First-principles data

the gas-phase protolysis SiH(CH3)3 + CH3SH → Si(CH3)3(SCH3) + H2 by ωB97X-D3(BJ) => Si-S distance (new bond in the first product) 2.14 Å, Si-S Mayer bond order (new bond in the first product) 1.10, Hirshfeld charge on the Si in the first product 0.35 e, H-H distance (new bond in the second product) 0.76 Å, H-H Mayer bond order (new bond in the second product) 1.00